Calculated properties

the monoclinic La2AgF8 (010) surface [C2/m] (11.3 Å thick layer) was studied in WC (remark: doubtful: it includes the strain energy of another functional's geometry), where its surface energy equals 0.49 J/m2.

A neutral vacant Al site (12-fold site) in trigonal CoAl3 [P-3m1] (periodic cell with 36 atoms) was studied in GGA-PBEsol, where its density of states within about 0.4 eV of the Fermi level equals 0.611 states/eV per atom, its spin polarisation near the Fermi level equals -18.46 % and its largest spin moment on one atom equals 0.536 μB.

A neutral vacant La site in tetragonal La4PdNi [P4/mcc] (periodic cell with 24 atoms) was studied in GGA-PBEsol, where its mean outward shift of the defect site's first shell of neighbours equals 0.194 Å and its largest shift of a host atom equals 1.238 Å.

The (100) surface of Ni2ZrGe2 [I4/mmm] (3.8 Å film) was studied in GGA-PBEsol, where its density of states within about 0.2 eV of the Fermi level equals 0.816 states/eV per atom.

Within r²SCAN, a (110) thin film of Ti4AlSb (approximately 10 Å thick, indexed in the unit cell of the ordered structure) is found to have a work function of 2.99 eV.

rhombohedral Ba2MgAu [R3m] was studied in PET-OMat-S (machine-learned potential), where its bulk modulus equals 11 GPa.

Within SevenNet-0 (machine-learned potential), monoclinic CoPt3Ni3 [Cm] is found to have a volume of 13.2 Å³/atom.

A substitutional Se impurity at the S site (6-fold site) in ikunolite (Bi4S3) [R-3m] (site fraction 1/12) was studied in SevenNet-0 (machine-learned potential) (remark: doubtful: it includes the strain energy of another functional's geometry), where its substitution energy equals 0.00 eV.